First-principles data

At the DFT (PBEsol) level, BaGaO₃ (space group No. 221) shows a density of states within about 0.2 eV of the Fermi level of 1.119 states/eV per atom, a shear modulus (Hill average) of 47.85 GPa, a Young's modulus (Hill average) of 128.9 GPa, an elastic constant C11 of 218.4 GPa, an elastic constant C12 of 100.5 GPa and an elastic constant C44 of 41.60 GPa.
According to DFT (r2SCAN), Eu₂CuH₆ (space group No. 164) has a formation energy of -0.45 eV/atom.
At the DFT (PBEsol) level, an ultrathin sheet of zinc(II) chloride (isotropic in-plane strain of +0.75%) shows an electron affinity of 3.17 eV.
At the hybrid DFT (HSE06) level, InSbO₂ (space group No. 166) shows a density of states within about 0.2 eV of the Fermi level of 0.136 states/eV per atom.